[r²SCAN with spin–orbit coupling] C₆H₁₆N₂O₁₀Te₂V₂ (No. 2), negative charge carriers (e⁻): peak relaxation-time-normalized power factor at room temperature = 8.9 ×10¹⁰ W/(m K² s), peak relaxation-time-normalized power factor at 600 K = 13 ×10¹⁰ W/(m K² s), peak relaxation-time-normalized power factor at 900 K = 14 ×10¹⁰ W/(m K² s)
[r²SCAN with spin–orbit coupling] AuBaSeF (No. 67), negative charge carriers (e⁻): maximum PF/τ at room temperature with a Seebeck coefficient of at least 100 μV/K in magnitude = 5.7 ×10¹⁰ W/(m K² s)